Computed values

* 4H-SiC (P63mc), P on Si's site, 4H polytype, charge +1, C3v symmetry, atom: the defect's P, with 4 C as neighbours: r²SCAN Einstein frequency along the stiffest axis (all other atoms fixed) 519 cm⁻¹, single-atom vibrational frequency along the axis of intermediate stiffness with all other atoms frozen 517 cm⁻¹, Einstein wavenumber along the softest principal axis (all other atoms fixed) 513 cm⁻¹
* diamond cubic Si (Fd-3m), Sb on Si's site next to interstitial F, charge 0, C3v symmetry, atom: the defect's F, with 1 Si as neighbours: r²SCAN Einstein frequency along the stiffest axis (all other atoms fixed) 425 cm⁻¹, single-atom vibrational frequency along the axis of intermediate stiffness with all other atoms frozen 260 cm⁻¹, Einstein wavenumber along the softest principal axis (all other atoms fixed) 258 cm⁻¹
* β-Si3N4 (P6_3/m), O_N center, charge +1, C3h symmetry, atom: the defect's O, with 3 Si as neighbours: RPBE at r2SCAN's lattice Einstein frequency along the stiffest axis (all other atoms fixed) 605 cm⁻¹
* monoclinic HfO2 (P2_1/c), Sn_Hf–O_i, charge +1, C1 symmetry, atom: the defect's O, with 1 O and 2 Hf as neighbours: r²SCAN Einstein frequency along the stiffest axis (all other atoms fixed) 654 cm⁻¹, single-atom vibrational frequency along the axis of intermediate stiffness with all other atoms frozen 504 cm⁻¹, Einstein wavenumber along the softest principal axis (all other atoms fixed) 310 cm⁻¹
* α-quartz SiO2, Al_Si–Mg_Si, charge -1, C1 symmetry, atom: the defect's O, with 1 O, 1 Si and 1 Mg as neighbours: r²SCAN Einstein frequency along the stiffest axis (all other atoms fixed) 767 cm⁻¹, single-atom vibrational frequency along the axis of intermediate stiffness with all other atoms frozen 546 cm⁻¹, Einstein wavenumber along the softest principal axis (all other atoms fixed) 286 cm⁻¹
* alpha-Al2O3 (R-3c), C_O center, charge +3, C1 symmetry, atom: the defect's C, with 2 O and 3 Al as neighbours: r²SCAN Einstein frequency along the stiffest axis (all other atoms fixed) 874 cm⁻¹, single-atom vibrational frequency along the axis of intermediate stiffness with all other atoms frozen 744 cm⁻¹, Einstein wavenumber along the softest principal axis (all other atoms fixed) 565 cm⁻¹